PbHg2ZnTe4 in R3m by DFT-PBEsol => heat of formation -0.15 eV/atom
oxygen in P42/mnm, at 6 gigapascals by LDA+SOC => largest local spin magnetic moment μ_spin 0.783 Bohr magnetons, maximum absolute m_orb over all atomic sites 0.001 Bohr magnetons
TiTa2Mo in P42/mmc by DFT-r2SCAN => cell volume per atom 17.1 Å^3/atom
Ta5BSn3 in P63/mcm by DFT-PBEsol => cell volume per atom 17.1 Å^3/atom
ZnHg3Se2Te2 in Cmm2 by DFT-r2SCAN => heat of formation -0.32 eV/atom
Gd4PtHg2Ga in Pmmm, -0.75% [010] uniaxial strain by DFT-PBEsol => largest Gd–ligand distance in the first coordination shell 3.611 Å, strain averaged over the two transverse directions 0.282 %
La6TiNbBi10 in P-31m, +0.5% biaxial strain in the (0001) plane by DFT-r2SCAN => D(E) averaged from about 0.4 eV below to about 0.4 eV above EF 0.517 states/eV per atom
KRuO3 in P21/c, +0.5% biaxial strain in the (001) plane by DFT-r2SCAN => cell volume per atom 19.4 Å^3/atom
WMoAs2Br2 in P3m1, -2% (0001) biaxial strain by PET-MAD-S 1.6+D3(BJ) (machine-learned potential) => cell volume per atom 20.2 Å^3/atom
HfCuPb in Pnma, +1% (100) biaxial strain by WC => D(E) averaged from about 0.4 eV below to about 0.4 eV above EF 0.533 states/eV per atom
Al5PSb4 in I-4 by SCAN => heat of formation -0.30 eV/atom
Zn2InBi2 in I4/mmm by HSEsol+SOC => D(E) averaged from about 0.2 eV below to about 0.2 eV above EF 0.312 states/eV per atom
NaVF3 in Imma by DFT (LDA) => largest local spin magnetic moment μ_spin 2.638 Bohr magnetons
C18H12N2O2 in C2 by PET-OMat-S+D3(BJ) (machine-learned potential) => cell volume per atom 10.0 Å^3/atom
MgHg2SSe2 in Cmc21 by DFT-HSE06 => calculated energy band gap 1.30 eV
C12H9NOS2 in P21/c, at 2 gigapascals by SCAN+rVV10 => calculated energy band gap 2.57 eV
magnesium acetylide in P42/mnm, +1.5% (110) biaxial strain by DFT-r2SCAN => cell volume per atom 13.0 Å^3/atom
CdAt2 in I-42d by r2SCAN+rVV10 => calculated energy band gap 2.06 eV
Hf6VSb2 in P-62m, at 6 gigapascals by BEEF-vdW => cell volume per atom 20.3 Å^3/atom
thortveitite-type indium germanate in C2/m by DFT-PBEsol => heat of formation -1.71 eV/atom
Pb3Sn3S2Se4 in P-3m1 by DFT-PBEsol => heat of formation -0.49 eV/atom
Si5S6 in C2/m, +0.8% [100] uniaxial strain by DFT-r2SCAN => cell volume per atom 18.3 Å^3/atom
PtNi in Pmmn, -2% [001] uniaxial strain by DFT-PBEsol => calculated energy band gap 0.00 eV [measured: unstrained Pt0.5Ni0.5 (alloy, disordered fcc, Fm-3m): band gap 0 eV (a metal, no gap)]
K2Fe2AlGaH12 in C2, +3% (001) biaxial strain by PET-OMAD-S+D3(BJ) (machine-learned potential) => cell volume per atom 10.0 Å^3/atom